Calculated properties

r2SCAN gives C substituting for N in Co8N (space group Fm-3m) (1 in 4) a unit-cell parameter a of 7.173 Å, an average distance from the impurity site to the 6 nearest atoms of 1.877 Å and a ΔV_atom/V_atom of 0.007 %. PBEsol predicts that MnNi2(001) (space group I41/amd, #141) (5.4 Å film) has a work function φ of 4.85 eV. r2SCAN+SOC gives half-Heusler TiIrAs (space group F-43m) a cell volume per atom of 17.1 A^3/atom. HSE06 gives the O_i^{0} defect in SrPt3 (space group R-3m, #166) (36-atom cell) a mean density of states in a window of roughly ±0.4 eV centred on EF of 0.410 states/eV per atom. HSE03 predicts that Sc3Mn2PdGe3(010) (space group Amm2, #38) (11.3 Å film) (remark: not the ground state) has a computed band-gap energy of 0.00 eV. HSE06 predicts that Se substituting for P in Ga3NP2 (space group Imm2) (1 in 10) has a computed maximum bandgap in the neighbourhood of the Fermi energy of 1.052 eV and a computed energy gap between occupied and unoccupied states of 0.000 eV. PBEsol gives TaRh3(0001) (space group P63/mmc, #194) (8.8 Å film) a mean density of states in a window of roughly ±0.2 eV centred on EF of 1.194 states/eV per atom. PBEsol predicts that PrLiIn5 (space group P4/mmm, #123) has a unit-cell parameter a of 4.713 Å, a c-axis lattice parameter of 7.474 Å, a ρ of 7.220 g/cm^3, a ⟨dNN⟩ of 2.925 Å and a Pr–neighbour distance averaged over the 12 closest atoms of 3.274 Å. r2SCAN gives a 2D sheet of CaMnCl6 (space group C2, #5) (2 layers) a maximum local spin moment of 2.994 Bohr magnetons. PBEsol gives a neutral Al-on-Pt antisite (next to 1 Al, 2 Ge, 4 Pt and 4 Sc) in Sc2Pt4AlGe (space group Amm2) (24-atom cell) a mean density of states in a window of roughly ±0.4 eV centred on EF of 0.348 states/eV per atom. PBEsol predicts that LaTiGe(100) (space group P4/nmm, #129) (4.1 Å film) has a surface formation energy of 1.33 J m⁻². HSE06 predicts that the Pt_Pd defect in L12 Pd3Sn (space group Pm-3m, #221) (1 in 24) has a substitution energy E_sub of 0.10 eV.